Calculated properties

CoSi (Fm-3m) was studied in GFN1-xTB (tight binding), where its relative total energy (P213 phase taken as zero) equals 138.7 meV per atom. Within DFT-PBE, alpha-cristobalite SiO2 is found to have a relative total energy (P213 phase taken as zero) of -3.02 meV per atom. RuSi (F-43m) was studied in PET-OMAD-S (machine-learned potential), where its relative total energy (P213 phase taken as zero) equals 1079 meV per atom.